DFT results

r2SCAN with semicore states run on amorphous In-Zn mixed oxide with a molar In-to-Zn ratio of 1:2, Zn atom (bonded to 4 O at 1.90 to 2.04 Å), defect-free, quenched sample 4 (remark: such values missed their lab check; a learned potential made the glass; the sign means little, as η is near 1) finished: ⁶⁷Zn NMR quadrupolar coupling parameter C_Q = -13.0 MHz
LAK on r2SCAN geometries run on amorphous Ga-Zn mixed oxide with a molar Ga-to-Zn ratio of 1:5, Zn atom (bonded to 4 O at 1.96 to 2.03 Å), defect-free, quenched sample 5 (remark: such values missed their lab check; a learned potential made the glass) finished: ⁶⁷Zn NMR quadrupolar coupling parameter C_Q = 17.1 MHz
r²SCAN run on amorphous In-Zn mixed oxide with a molar In-to-Zn ratio of 1:3, Zn atom (with a share of the trapped electrons; neighbours O at 1.93, 1.95 and 2.08 Å; nearest metal Zn at 2.44 Å; 1.69 Å from the defect) at an O vacancy with one H 3.7 Å away (charge -1; as H on metal; the missing O was bonded to 4 Zn; the metals nearest to the vacant site are Zn at 1.3 Å, Zn at 1.7 Å, Zn at 1.7 Å, Zn at 2.8 Å and In at 3.3 Å) (remark: such values missed their lab check; a learned potential made the glass; it may ionize in a larger cell; metals trap two of the electrons, and in HSE06 such forms are almost never as stable as charge +1; includes a lasting rearrangement of the glass; the sign means little, as η is near 1) finished: ⁶⁷Zn NMR quadrupolar coupling parameter C_Q = 24.5 MHz, EFG asymmetry parameter η = 0.97
LAK on r2SCAN geometries run on amorphous InGaZnO_x (In/Ga/Zn molar ratio 2/1/3), Zn atom (bonded to 4 O at 1.95 to 2.02 Å), defect-free, quenched sample 4 (remark: such values missed their lab check; a learned potential made the glass) finished: ⁶⁷Zn NMR quadrupolar coupling parameter C_Q = 13.7 MHz